Computed values

Task: estimate the PBEsol on HSE06 geometries result for Zr on Hf's site next to interstitial O in HfO2 in Pca21 (charge -1, spin 1/2, about C1 symmetry, nucleus: Hf with 8 O at 2.06 to 2.48 Å, 2.1 Å from the atom with the most spin) (remark: this charge is never the stable one; the electron may be partly the host's own; the isotropic part lacks core polarization).
Answer: isotropic hyperfine coupling constant of ¹⁷⁷Hf -19.6 MHz and dipolar ¹⁷⁷Hf hyperfine coupling constant T (A∥ = a_iso + 2T) 0.99 MHz

Q: What does DD-PBE0 on HSE06 geometries give for an Os_Ti center in tetragonal SrTiO3 in I4/mcm, tetragonal (charge +1, spin 3/2, about C1 symmetry, nucleus: O with 1 Os at 1.95 Å, 1 Ti at 2.00 Å and 2 Sr at 2.69 to 2.78 Å, 1.95 Å from the atom with the most spin) (remark: some of the distortion may be the host's own)?
A: The a_iso(¹⁷O) is -1.45 MHz, the anisotropic part b of the ¹⁷O hyperfine interaction (A∥ = a_iso + 2b) is 3.57 MHz, the e²qQ/h for ¹⁷O is -3.87 MHz and the site spin magnetisation (Voronoi-cell integration) is 0.139 electrons.

Task: estimate the r2SCAN on r2SCAN+rVV10 geometries result for Li on the Al site at the 180° domain boundary on the (10-10) plane in wurtzite AlN (zigzag inversion domain wall IDB*, defect charge -2, one defect in every 185 Å² of wall plane) (remark: not checked against measurements; uncorrected for its images' field, which can attract the wall).
Answer: defect–domain-wall binding energy (positive = attractive) 0.259 eV and defect energy offset between the two domains, magnitude 0.000 eV

Q: What does PBE0-D3(BJ)/SMD//B3LYP-D4 with 12 explicit outer waters give for the ligand-exchange equilibrium [Hg(C2H7NO)(H2O)3]²⁺ + C2H7NO ⇌ [Hg(C2H7NO)2]²⁺ + 3 H2O in water (ligand, in any protonation state: ethanolamine) (remark: the same calculation in ωB97M-V/SMD missed its lab check; the method's mean absolute error on like measurements is 3.3 log units)?
A: The log₁₀ K_bind (25 °C) is 10.4.